Calculated properties

Within rev-vdW-DF2, gaseous Fe(C8H12ISi)2 (C8H12ISi has SMILES C[Si](C)(C)[c-]1ccc(I)c1) (from the solid, SG P21/c, 4 formula units in the primitive cell) is found to have a permanent electric dipole moment (μ) of 2.63 D and a mean Fe–C bond distance of 2.035 angstrom.

gaseous Ni(acac)(CH3) (acac: acetylacetonate) was studied in ωB97X-D3(BJ), where its net dipole moment equals 3.09 D.